{"compound": "Ru (ruthenium)", "space_group": "P6_3/mmc, No. 194", "system": "open step edge parallel to [1-100] between (0001) terraces, unreconstructed, one layer high, from the vicinal (1 1 -2 14) surface with terraces 9.4 Å wide, mean of two alternating steps", "method": "GGA-PBEsol", "remark": "the same calculation in r2SCAN+rVV10 missed its lab check", "step energy per repeat unit along the edge [meV]": 1218, "formation energy per unit length of step edge [meV/Å]": 261.6}
{"compound": "WSi2 (tungsten disilicide)", "system": "[1-11] step on the (110) surface, C11b structure, unreconstructed, one layer high, from the vicinal (3 2 -1) surface with terraces 9.8 Å wide, lowest-energy edge termination in PBEsol at midway chemical potentials, whose least coordinated atom is Si with 5 neighbours, stoichiometric", "method": "LDA on rescaled PBEsol geometries", "remark": "the same calculation in r2SCAN+rVV10 missed its lab check", "step energy per repeat unit along the edge [meV]": 454, "formation energy per unit length of step edge [meV/Å]": 100.7}
{"compound": "NiSi2 (nickel disilicide)", "system": "open step edge parallel to [11-2] between (111) terraces, fluorite structure, unreconstructed, terrace ending in a whole Si-Ni-Si layer, one layer high, from the vicinal (132) surface with terraces 7.6 Å wide, third lowest-energy edge termination in PBEsol at midway chemical potentials, whose least coordinated atom is Ni with 4 neighbours, with 1 fewer Si atom per period than the crystal and its terraces would have", "method": "RPBE on rescaled PBEsol geometries", "remark": "the same calculation in r2SCAN+rVV10 missed its lab check", "step formation energy per period at chemical potentials midway between the elemental limits [meV]": 965, "step formation energy β per unit length (chemical potentials halfway between the elemental limits) [meV/Å]": 143.9, "step formation energy per period in the Ni-rich limit (μ_Ni of pure Ni) [meV]": 731, "step formation energy per period in the Si-rich limit (μ_Si of pure Si) [meV]": 1199}
{"compound": "RuAl (ruthenium aluminide)", "space_group": "Pm-3m, No. 221", "system": "[011]-oriented step edge on the aluminum-terminated (100) face, unreconstructed, one layer high, from the vicinal (6 -1 1) surface with terraces 12.6 Å wide, lowest-energy edge termination in PBEsol at midway chemical potentials, whose least coordinated atom is Al with 6 neighbours, stoichiometric", "method": "r2SCAN+rVV10 on rescaled PBEsol geometries", "remark": "this method missed its lab check", "step energy per repeat unit along the edge [meV]": 1448, "formation energy per unit length of step edge [meV/Å]": 343.4}